Simulation summary

r2SCAN+D3(BJ)-ATM run on potassium sodium sulfide KNaS (space group P4/nmm) finished: static dielectric constant = 7.5
PBEsol run on YSi2NbO8 (space group I-4) finished: static dielectric constant = 18.0
N12 run on CsRbK2OI2 (space group I4mm) finished: static dielectric constant = 7.3
r2SCAN run on KAlSeTe (space group I212121) finished: static dielectric constant = 8.6
r2SCAN run on ZnGa2SSe3 (space group P1) finished: static dielectric constant = 9.5
r2SCAN run on NaLi3H4Se4 (space group C2) finished: static dielectric constant = 5.2
r2SCAN run on sodium oxide NaO (space group P63/mmc), P = 4.5 GPa finished: static dielectric constant = 5.4
r2SCAN run on Cd6TiO8 (space group Fm-3m) (remark: doubtful) finished: static dielectric constant = 19.5
r2SCAN run on barium magnesium telluride Ba4MgTe5 (space group R-3m) finished: static dielectric constant = 16.7
r2SCAN run on Na2LaBiTeS3 (space group Pm), +1% uniaxial strain along [001], other dimensions held finished: static dielectric constant = 27.3
PBEsol run on Cs2CaBr2I2 (space group I4/mmm) finished: static dielectric constant = 7.5
PBEsol run on SnZn4Te2Se3 (space group Cm) finished: static dielectric constant = 13.9
r2SCAN run on Ti2Ge5C7 (space group R3m), ε_biax = +2.4% in the (0001) plane, all other strains zero finished: static dielectric constant = 15.5
PBEsol run on zinc selenide ZnSe (space group P42/mnm) finished: static dielectric constant = 9.6; vs measured: ZnSe (F-43m): static permittivity 9.25 (296 K, below 20 Hz, capacitance)
PBEsol run on ZrTiPdPtSi2 (space group I212121) (remark: doubtful) finished: static dielectric constant = 22.9
PBEsol run on CaSiAs2 (space group I-42d) (remark: doubtful) finished: static dielectric constant = 25.4
r2SCAN run on magnesium antimonide MgSb2 (space group Pna21) finished: static dielectric constant = 10.2
r2SCAN run on magnesium cadmium zinc telluride MgCd2Zn2Te5 (space group Imm2) finished: static dielectric constant = 10.0
r2SCAN run on K2SrSnS4 (space group I-42m), -1.5% biaxial strain in the (001) plane finished: static dielectric constant = 9.1
r2SCAN run on barium fluoride BaF2 (space group P-62m) finished: static dielectric constant = 11.3; vs measured: BaF2 (fluorite, Fm-3m): static permittivity 7.32 (298 K)
PBEsol run on LiAgAl2S4 (space group I-4) finished: static dielectric constant = 7.6
PBEsol run on Zn3SeTeS (space group Cc) (remark: doubtful) finished: static dielectric constant = 10.6
r2SCAN run on magnesium zinc cadmium telluride MgZnCd2Te4 (space group Cm) finished: static dielectric constant = 9.8
r2SCAN run on beryllium zinc cadmium sulfide Be2ZnCdS4 (space group Pm), lattice fixed to that of Be2ZnCdSe4 finished: static dielectric constant = 11.0
PBEsol run on BSb (space group P42/mnm) (remark: doubtful) finished: static dielectric constant = 11.5
r2SCAN run on beryllium zinc selenide Be2ZnSe3 (space group Cc), (001) in-plane biaxial strain of +3.6% finished: static dielectric constant = 8.9
r2SCAN run on magnesium mercury telluride Mg3HgTe4 (space group P-43m) finished: static dielectric constant = 10.1
r2SCAN run on Mg5S3SeTe (space group Imm2), P = 0.5 GPa finished: static dielectric constant = 6.7
r2SCAN run on yttrium sulfide YS2 (space group C2/m) finished: static dielectric constant = 11.2
PBEsol run on K2Li2SeTe (space group P4mm), under uniaxial strain of -2.4% in the [110] direction finished: static dielectric constant = 8.5
PBEsol run on rubidium selenide Rb2Se (space group Fdd2), lattice fixed to that of Cs2Se finished: static dielectric constant = 11.5
PBEsol run on scheelite-type SrMoO4 (space group I41/a), ε_biax = +4.5% in the (100) plane, all other strains zero finished: static dielectric constant = 12.4; vs measured: unstrained SrMoO4 (I41/a): static permittivity 9.49 (ceramic, microwave frequency)